HSE06 + spin-orbit coupling run on pyrochlore-type In2O7Pd2, p-type transport finished: thermopower at 900 K for a doping level of 1e+18 cm⁻³ = 859 μV/K, thermopower at 900 K for a doping level of 1e+19 cm⁻³ = 661 μV/K, thermopower at 900 K for a doping level of 1e+20 cm⁻³ = 463 μV/K, thermopower at 900 K for a doping level of 1e+21 cm⁻³ = 269 μV/K
r2SCAN + spin-orbit coupling run on ordered Bi2Te1.5Se1.5 (No. 160), p-type transport (remark: The undoped crystal's own electrons and holes change the coefficient by 10 μV/K or more up to 10¹⁹ per cm³ at 300 K, up to 10²⁰ at 600 K and up to 10²⁰ at 900 K, and the second set's often at heavier doping and lower temperature too. Those values hang on the gap, and on giving electrons and holes the same relaxation time. r2SCAN usually makes a gap too narrow. HSE06 gives these bands a gap of 0.17 eV) finished: thermopower at 900 K for a doping level of 1e+18 cm⁻³ = 1 μV/K, thermopower at 900 K for a doping level of 1e+19 cm⁻³ = 25 μV/K
HSE06 + spin-orbit coupling run on Ruddlesden-Popper Ba2O4Pb (No. 139), p-type transport finished: thermopower at 900 K for a doping level of 1e+18 cm⁻³ = 833 μV/K, thermopower at 900 K for a doping level of 1e+19 cm⁻³ = 635 μV/K, thermopower at 900 K for a doping level of 1e+20 cm⁻³ = 436 μV/K, thermopower at 900 K for a doping level of 1e+21 cm⁻³ = 236 μV/K
HSE06 + spin-orbit coupling run on Pb3Ti2O7 (I4/mmm), electrons finished: thermopower at 900 K for a doping level of 1e+18 cm⁻³ = -690 μV/K, thermopower at 900 K for a doping level of 1e+19 cm⁻³ = -492 μV/K, thermopower at 900 K for a doping level of 1e+20 cm⁻³ = -296 μV/K, thermopower at 900 K for a doping level of 1e+21 cm⁻³ = -133 μV/K
r2SCAN + spin-orbit coupling run on NaGaCl4 (P212121), electrons finished: thermopower at 900 K for a doping level of 1e+21 cm⁻³ = -51 μV/K
HSE06 hybrid DFT run on SrGa12O19 (P63/mmc), electrons finished: thermopower at 900 K for a doping level of 1e+18 cm⁻³ = -477 μV/K, thermopower at 900 K for a doping level of 1e+19 cm⁻³ = -282 μV/K, thermopower at 900 K for a doping level of 1e+20 cm⁻³ = -112 μV/K
r2SCAN + spin-orbit coupling run on AsAuO6Te (No. 163), p-type transport (remark: The undoped crystal's own electrons and holes change the coefficient by 10 μV/K or more up to 10²¹ per cm³ at 300 K, up to 10²¹ at 600 K and up to 10²¹ at 900 K, and the second set's often at heavier doping and lower temperature too. Those values, of which some even have their sign reversed, hang on the overlap, and on giving electrons and holes the same relaxation time. r2SCAN can close a real gap) finished: thermopower at 900 K for a doping level of 1e+18 cm⁻³ = -3 μV/K, thermopower at 900 K for a doping level of 1e+19 cm⁻³ = -2 μV/K, thermopower at 900 K for a doping level of 1e+20 cm⁻³ = 3 μV/K, thermopower at 900 K for a doping level of 1e+21 cm⁻³ = 40 μV/K
r2SCAN + spin-orbit coupling run on NaNbS2 (P63/mmc), holes (remark: The undoped crystal's own electrons and holes change the coefficient by 10 μV/K or more up to 10¹⁹ per cm³ at 900 K, and the second set's often at heavier doping and lower temperature too. Those values hang on the gap, and on giving electrons and holes the same relaxation time. r2SCAN usually makes a gap too narrow. HSE06 gives these bands a gap of 1.12 eV) finished: thermopower at 900 K for a doping level of 1e+18 cm⁻³ = 164 μV/K
HSE06 + spin-orbit coupling run on ZnGeO3 (Pnma), holes finished: thermopower at 900 K for a doping level of 1e+18 cm⁻³ = 858 μV/K, thermopower at 900 K for a doping level of 1e+19 cm⁻³ = 660 μV/K, thermopower at 900 K for a doping level of 1e+20 cm⁻³ = 462 μV/K, thermopower at 900 K for a doping level of 1e+21 cm⁻³ = 265 μV/K
HSE06 + spin-orbit coupling run on Aurivillius-phase BaBi2Nb2O9, conduction-band electrons finished: thermopower at 900 K for a doping level of 1e+18 cm⁻³ = -682 μV/K, thermopower at 900 K for a doping level of 1e+19 cm⁻³ = -484 μV/K, thermopower at 900 K for a doping level of 1e+20 cm⁻³ = -290 μV/K, thermopower at 900 K for a doping level of 1e+21 cm⁻³ = -111 μV/K
r2SCAN + spin-orbit coupling run on AlTe (No. 194), p-type transport (remark: The undoped crystal's own electrons and holes change the coefficient by 10 μV/K or more up to 10¹⁸ per cm³ at 900 K, and the second set's often at heavier doping and lower temperature too. Those values hang on the gap, and on giving electrons and holes the same relaxation time. r2SCAN usually makes a gap too narrow. HSE06 gives these bands a gap of 1.38 eV) finished: thermopower at 900 K for a doping level of 1e+21 cm⁻³ = 50 μV/K
r2SCAN + spin-orbit coupling run on InSb2Se (C2/m), electrons (remark: The undoped crystal's own electrons and holes change the coefficient by 10 μV/K or more up to 10¹⁹ per cm³ at 300 K, up to 10²⁰ at 600 K and up to 10²⁰ at 900 K, and the second set's often at heavier doping and lower temperature too. Those values, of which some even have their sign reversed, hang on the overlap, and on giving electrons and holes the same relaxation time. r2SCAN can close a real gap. HSE06 gives these bands a gap of 0.17 eV) finished: thermopower at 900 K for a doping level of 1e+19 cm⁻³ = 3 μV/K